First-principles data

PtAuF₆ in #2 by DFT-r2SCAN -> E_f -1.31 eV per atom
Ca3FeN3 in P63/m by DFT-r2SCAN -> E_f -0.93 eV per atom
HoCrTeO₆ in #163 by r²SCAN+U -> E_f -2.42 eV per atom
Nb2InC MAX phase in P63/mmc by DFT-r2SCAN -> E_f -0.53 eV per atom
MgCdTeSe in #160 by r²SCAN+rVV10 -> E_f -0.92 eV per atom
Si₆₄Se in #215 by DFT-r2SCAN -> E_f 0.08 eV per atom
YInV₂O₈ in #119 by DFT-r2SCAN -> E_f -2.74 eV per atom
CuAl₂Si₂O₇F₂ in #62 by DFT-r2SCAN -> E_f -2.96 eV per atom
Co₃(BO₃)(PO₄) in #8 by r²SCAN+U -> E_f -1.99 eV per atom
Cu₂AlBSe₄ in #82 by DFT-r2SCAN -> E_f -0.46 eV per atom
Sr2FeO4 in I4/mmm by DFT-r2SCAN -> E_f -2.53 eV per atom
Li(NH₃)I in #36 by r²SCAN+rVV10 -> E_f -0.76 eV per atom
CuRh₂O₄ in #141 by DFT-r2SCAN -> E_f -0.85 eV per atom
Sc₂Zr₅O₁₃ in #146 by DFT-r2SCAN -> E_f -3.73 eV per atom
tetragonal BaNi₂As₂ by DFT-r2SCAN -> E_f -0.75 eV per atom
Cu₂ZnSnSe₃S in #8 by DFT-r2SCAN -> E_f -0.49 eV per atom
WMo₃Te₂Se₂S₄ in #156 by r²SCAN+rVV10 -> E_f -0.69 eV per atom
ZnRuO4 in P2/c by DFT-r2SCAN -> E_f -1.12 eV per atom
Ba₃SiO₅ in #215 by DFT-r2SCAN -> E_f -3.07 eV per atom
Na₂Sn(OH)₆ in #148 by r²SCAN+rVV10 -> E_f -1.46 eV per atom
Sr₂Zr₃O₈ in #12 by DFT-r2SCAN -> E_f -3.57 eV per atom
GdMoO₄Cl in #12 by DFT-r2SCAN -> E_f -2.71 eV per atom
Cs₂ZrSe₃ in #63 by r²SCAN+rVV10 -> E_f -1.64 eV per atom
chalcopyrite BeSnP₂ by DFT-r2SCAN -> E_f -0.30 eV per atom
Tb2Ti2O7 in Fd-3m by DFT-r2SCAN -> E_f -3.65 eV per atom
Sr₃Ga₃Ge₂SbO₁₄ in #150 by DFT-r2SCAN -> E_f -2.38 eV per atom
InS in #166 by r²SCAN+rVV10 -> E_f -0.69 eV per atom [experiment: InS (Pnnm): formation enthalpy -33 kcal/mol (298 K)]
AlNbO₄ in #60 by DFT-r2SCAN -> E_f -3.07 eV per atom
AgGaSe₂ in #115 by r²SCAN+rVV10 -> E_f -0.48 eV per atom [experiment: AgGaSe2 (I-42d): formation enthalpy -239.4 kJ/mol, or -0.6203 eV/atom (298 K, EMF)]
Cd₂TeS in #115 by r²SCAN+rVV10 -> E_f -0.61 eV per atom
CaNiF5 in C2/c by r²SCAN+U -> E_f -2.89 eV per atom
Ga₂MoO₆ in #136 by DFT-r2SCAN -> E_f -2.01 eV per atom